{"compound": "reaction Ru(EtCp)(dmpd)* → Ru(cyclo[C(CHCH3)CHCHCHCH])(dmpd)* + H* on Ru(0001)", "system": "dmpd: 2,4-dimethylpentadienyl", "method": "harmonic transition-state theory on rev-vdW-DF2", "remark": "this method missed its lab check on barriers; an adsorbate's ring lies on the surface, and has nearly left its metal", "lg(k_rev/s⁻¹) at 300 °C, site-normalised, unit coverages": -13.9}